DFT results

the study of a magnetic slab (r2SCAN) gives cubic LaCu3Ni4O12 (Im-3) (face: (1 1 0)) a rise of the most magnetic element's moment at the face of -0.05 μB.
the study of a magnetic slab (r2SCAN) gives hexagonal MnFeGa (P6_3/mmc) a rise of the most magnetic element's moment at the face of 0.29 μB.
the study of a magnetic slab (r2SCAN) gives orthorhombic MnFeB3 (Cmcm) a rise of the most magnetic element's moment at the face of 0.30 μB.